{"compound": "SiH2OC(CH3)(CHC(CH3)(O))/Rh(100)", "method": "rev-vdW-DF2", "remark": "some starts fell apart, so it may be short-lived", "Si-H bond length within the adsorbate [Å]": 1.50}
{"compound": "interstitial O near the interface of SiO2 on the polar faces of 4H-SiC", "system": "2.2 Å into the 4H-SiC from interface 2, the C face, (000-1), of 4H-SiC against SiO2, bonded to 3 Si at charge +2, bonded to 1 C + 2 Si at charge -2", "method": "TASK", "remark": "one site in one model; a metastable level in HSE06; involves a charge that breaks a bond of the interface's own; the same calculation in HSE06 missed its lab check", "transition level above valence band of 4H-SiC (0/-1) [eV]": 2.47, "transition level above valence band of 4H-SiC (-1/-2) [eV]": 2.65}
{"compound": "amorphous GeS2", "system": "one CO molecule, at one cell's lowest site, centred 3.59 Å from the nearest atom of the undisturbed glass, closest contact O to S 3.32 Å, at rest", "method": "r2SCAN+rVV10", "remark": "a learned potential made the glass", "harmonic wavenumber of the guest with the glass held still (highest mode) [cm-1]": 2170, "harmonic wavenumber of the guest with the glass held still (2nd highest mode) [cm-1]": 100, "harmonic wavenumber of the guest with the glass held still (3rd highest mode) [cm-1]": 70, "harmonic wavenumber of the guest with the glass held still (4th highest mode) [cm-1]": 50, "harmonic wavenumber of the guest with the glass held still (5th highest mode) [cm-1]": 40}
{"compound": "interstitial Mn impurity in hydrogenated silicon nitride dielectric (amorphous SiN:H, [H] = 20 at.%)", "system": "total cell charge +1, mean over cells of the lowest-energy site", "method": "DFT (r2SCAN)", "remark": "this method missed its lab check; the glass is a bond-switching model; charge or spin leaves the guest in some cells; the guest binds to a flaw of the glass in some cells", "distance from Mn to its nearest atom [Å]": 1.68}
{"compound": "CH3CH(CH3)OH adsorbed on Mo(110) precovered with 2.7 CH2CHCH2 per nm²", "system": "1.12 nm² cell", "method": "rev-vdW-DF2", "remark": "this method missed its lab check on clean surfaces", "adsorption energy (negative if bound) [eV]": -0.72, "change in adsorption energy from the clean surface (positive if weaker) [eV]": 0.31}
{"compound": "clean (0001) face of Al2O3 in the alpha phase", "system": "surface Al atom (bonded to 3 O, and to Cl of the adsorbate; 0.4 Å above the adsorbate-free surface's top heavy atom; Al-O 1.72 to 1.75 Å, Al-adsorbate Cl 2.28 Å; one of 3 alike) beside the adsorbed product of the step SiCl3* → SiCl2* + Cl* (earlier: Si2Cl6 dissociates at its bond to SiCl3; SiCl3 = trichlorosilyl), 0.73 nm⁻² coverage", "method": "HSE06 ΔSCF on r2SCAN+rVV10 geometries", "remark": "its lab check passed, but had no case like this; the product may have lower forms", "core-level Al 2p3/2 binding-energy shift (relative to the substrate's own line) [eV]": -0.20}
{"compound": "amorphous In-Ga oxide (In:Ga = 3:1)", "system": "In atom (bonded to 5 O; 3.44 Å from the defect) at an O vacancy (charge +2; the missing O was bonded to 3 In; nearest metals In at 2.5 Å, In at 2.6 Å, In at 2.9 Å, Ga at 3.1 Å and In at 3.2 Å)", "method": "DFT (r2SCAN)", "remark": "not checked against measurements; a learned potential made the glass; includes a lasting rearrangement of the glass; without the cell's charged background, about 0.2 eV higher per unit of positive charge; with the core hole its sign may differ", "initial-state In 1s binding-energy shift (relative to its element's mean in the defect-free film) [eV]": 0.67, "initial-state In 1s binding-energy shift (relative to the same atom without the defect) [eV]": -0.02}
{"compound": "AlF2I surface species on a NiAl(100) slab with aluminum termination", "method": "RPBE//rev-vdW-DF2", "remark": "the same calculation in rev-vdW-DF2 missed its lab check", "adsorption energy (negative if bound) [eV]": -2.12, "formation energy (against Al(s), HF(g), HI(g) and H2(g)) [eV]": -5.36}
{"compound": "Mo2C", "space_group": "#60", "system": "Si_{Mo} center, rich limits from the elemental reference phases or the onset of spontaneous vacancy formation, neglecting secondary compound phases", "method": "PBEsol on r2SCAN geometries", "remark": "not checked against measurements", "solution energy (Mo-rich, Si from bulk Si) [eV]": 1.76, "solution energy (C-rich, Si from bulk Si) [eV]": 1.45}
{"compound": "low-density a-InGaZnO4 (ρ = 4.75 g/cm³)", "system": "O atom (bonded to 1 In, 1 Ga and 1 Zn; 3.31 Å from the defect) at an O vacancy with one H 4.3 Å away (charge +1; as H on metal; the missing O was bonded to 2 In and 1 Ga; the metals nearest to the vacant site are Ga at 1.9 Å, In at 2.4 Å, In at 2.9 Å, Zn at 3.3 Å and Zn at 4.0 Å)", "method": "HSE06 on r2SCAN geometries", "remark": "such values missed their lab check; a learned potential made the glass", "quadrupole coupling C_Q of ¹⁷O [MHz]": 5.94}
{"compound": "bare (111)-oriented aluminum surface", "system": "ordered monolayer of the thiol C6H6S (R-SH → RS* + ½ H2, R = phenyl), 4.84 molecules/nm², 2 per cell", "method": "r2SCAN+rVV10 on rev-vdW-DF2 geometries", "remark": "not checked against measurements; a thicker slab binds a little more weakly", "reaction energy per molecule (from the uncoated surface and the gas, negative if favourable) [eV]": -1.29}
{"compound": "bare (111)-oriented copper surface", "system": "C atom (bonded to 3 H and N; one of 4 alike) of intact adsorbed Zr(NEtMe)4, 0.67 nm⁻² coverage", "method": "RPBE ΔSCF on r2SCAN+rVV10 geometries", "remark": "its lab check passed, but had no case like this", "core-level C 1s binding energy (from the Fermi level, calibrated to one measured line) [eV]": 285.29}
{"compound": "zinc-blende SiGe", "space_group": "F-43m", "system": "Ga on Si's site next to interstitial H, an ordered alloy, net spin 1 μB at charge -1 and 0 μB at charge -2, in a metastable form at charge -1", "method": "HSE06 + one-dimensional multiphonon theory", "remark": "one charge is never the lowest (negative U); the pair isn't bound at some charges; depends on the cell's size; from an extrapolated curve; other routes probably dominate; such values missed their lab check badly, and real capture can be far faster", "direct multiphonon capture cross-section at 300 K (hole capture at charge -2) [cm²]": 6.3e-18, "direct multiphonon capture cross-section at 150 K (hole capture at charge -2) [cm²]": 1.4e-19, "direct multiphonon capture cross-section at 450 K (hole capture at charge -2) [cm²]": 7.1e-17, "direct multiphonon capture coefficient at 300 K (hole capture at charge -2) [cm³/s]": 1.1e-10, "activation energy of the capture cross-section near 300 K (hole capture at charge -2) [eV]": 0.16}
{"compound": "Ga2O3 in the amorphous phase", "system": "Ga atom (bonded to 4 O and 1 H; to 4 O without the defect; 2.01 Å from the defect) at an O vacancy holding one H (charge -1; as H on metal; the missing O was bonded to 3 Ga; nearest metals Ga at 1.5 Å, Ga at 1.7 Å, Ga at 2.0 Å, Ga at 3.1 Å and Ga at 3.3 Å)", "method": "DFT (r2SCAN)", "remark": "such values missed their lab check; a learned potential made the glass; metals trap two of the electrons", "quadrupole coupling C_Q of ⁷¹Ga [MHz]": 26.5, "field-gradient asymmetry η": 0.57}
{"compound": "Se-substituted N dangling bond (three Ga back-bonds) near the Si3N4/polar GaN interface", "system": "1.0 Å inside GaN from interface 2, Si3N4/GaN on the (000-1) N face", "method": "HISS", "remark": "one site in one model; shallow levels aren't counted", "stable charge with the Fermi level at the VBM of GaN [e]": 2, "stable charge with the Fermi level at the CBM of GaN [e]": 0.00}
{"compound": "unfunctionalized GaN(10-10)", "system": "ordered monolayer of the thiol C11H24OS (R-SH → RS* + H*, R = 11-hydroxyundecyl, H* on a surface anion), 4.06 molecules/nm², 2 per cell", "method": "rev-vdW-DF2", "remark": "this kind of calculation missed its lab check; such tilts were far too large", "mean tilt of the tails from the surface normal [degrees]": 46}
{"compound": "W replacing Si near the interface of a SiO2 overlayer on Si3N4", "system": "a-SiO2 side, 1.2 Å from interface 2, local coordination 1 N + 3 O", "method": "hybrid DFT (HSE06)", "remark": "one site in one model; a metastable level; includes a wider rearrangement of the stack; this method missed its lab check; includes rebonding", "vertical level above valence band of amorphous Si3N4 (charge -1 to 0) [eV]": 1.04, "relaxation energy after the vertical transition (charge -1 to 0) [eV]": 2.48, "mass-weighted displacement ΔQ between the charge states (0/-1) [amu^½ Å]": 10.8}
{"compound": "non-crystalline In-Zn oxide of metal composition In:Zn = 1:2", "system": "In atom (with a share of the trapped electrons; neighbours O at 2.13, 2.25 and 2.27 Å; nearest metal Zn at 3.07 Å; 2.42 Å from the defect) at interstitial H (charge -1; as a hydroxyl; nearest metals In at 2.4 Å, Zn at 2.5 Å, Zn at 2.5 Å, In at 2.6 Å and Zn at 3.4 Å)", "method": "HSE06 ΔSCF on r2SCAN geometries", "remark": "not checked against measurements; a learned potential made the glass; it may ionize in a larger cell; metals trap two of the electrons, and in HSE06 such forms are almost never as stable as charge +1; without the cell's charged background, about 0.2 eV higher per unit of positive charge", "core-level In 3d binding-energy shift (relative to its element's mean in the defect-free film) [eV]": -0.44}
{"compound": "α-cristobalite SiO2(101) with a single-silanol density of 4.9 nm⁻²", "system": "band of the Si-O stretch of OH bonded to Hf and Si (one mode per cell) at the reacting site before the step O-HfCl3* + O → O-HfOCl2* + Cl (earlier: HfCl4 binds at O-H and loses Cl as HCl), in-plane cell area of 1.6 nm²", "method": "DFT (PBEsol)", "mean length of the stretching bonds [Å]": 1.685}
{"compound": "Ir-for-Ti substitution in amorphous Ti47N33O20", "system": "avg. over sites", "method": "PBEsol on r2SCAN geometries", "remark": "not checked against measurements; a learned potential made the glass; some hops don't start from their lowest state; only 2 sites gave a value; sites were chosen for an easy hop of the host's atom", "binding energy to a neighbouring Ti vacancy (positive if they attract) [eV]": -0.01, "activation energy of the vacancy hop relative to Ti's own (barrier difference less binding) [eV]": 0.01}
{"compound": "reaction ScCl3* + SiH3* → ScCl2* + SiH3Cl* on Sc/Si-terminated ScSi(010) (axes c < a < b)", "method": "rev-vdW-DF2", "remark": "this method puts whole depositions too far uphill", "reaction energy (each species adsorbed separately) [eV]": 2.17}
{"compound": "3C-SiC", "space_group": "F-43m", "system": "Be on Si's site, net spin 1 μB at charge -1 and 0 μB at charge -2", "method": "hybrid DFT (HSE06)", "mass-weighted displacement ΔQ between the charge states (-1/-2) [amu^½ Å]": 1.15, "largest displacement of an atom between the charge states (-1/-2) [Å]": 0.25}
{"compound": "bare GaAs(110) + 3.0 Cl/nm²", "system": "recoil ejection of GaCl from the surface, kick along the outward normal to the entire GaCl group with the ligands it shares with neighbours, 3 Ga–As and 1 Cl–Ga surface bonds, Ga 1.91 Å beneath the top atom, cell area 1.35 nm², 0 K", "method": "HSE06 on r2SCAN geometries", "remark": "not checked against measurements", "frozen-atom removal energy (to take neutral GaCl far away with every atom frozen) [eV]": 4.72}
{"compound": "non-crystalline In-Zn oxide of metal composition In:Zn = 1:3", "system": "Zn atom (bonded to 4 O; 3.19 Å from the defect) at an O vacancy holding one H (charge -1; as H on metal; the missing O was bonded to 1 In and 3 Zn; nearest metals Zn at 1.3 Å, In at 2.0 Å, Zn at 2.1 Å, Zn at 2.3 Å and Zn at 3.1 Å)", "method": "DFT (r2SCAN)", "remark": "such values missed their lab check; a learned potential made the glass; it may ionize in a larger cell; metals trap two of the electrons, and in HSE06 such forms are almost never as stable as charge +1", "quadrupole coupling C_Q of ⁶⁷Zn [MHz]": 27.2, "field-gradient asymmetry η": 0.24}